DFT results

tetragonal NbTaGe (space group I4mm) was studied in r²SCAN+SOC, where its mean atomic volume equals 17 Å3/atom.
Mg3Te2S (space group Cc) was studied in r2SCAN, where its mean atomic volume equals 30 Å3/atom.
tetragonal Ga2AuV (space group P4/mmm) was studied in HSE06, where its mean atomic volume equals 15 Å3/atom.
Sn3SeS5 (space group R3) was studied in SCAN+rVV10, where its mean atomic volume equals 24 Å3/atom.
triclinic CdMgSi2SbP3 (space group P1) was studied in PBEsol, where its mean atomic volume equals 23 Å3/atom.
Within r2SCAN, tetragonal MgHg2BeTe4 (space group I-4) is found to have a mean atomic volume of 31 Å3/atom.
hexagonal copper(I) antimonide (Cu3Sb) (space group P6_3/mmc) was studied in MS1, where its mean atomic volume equals 14 Å3/atom.
rhombohedral In4Ca2SO7 (space group R3m) was studied in r²SCAN-L, where its mean atomic volume equals 15 Å3/atom.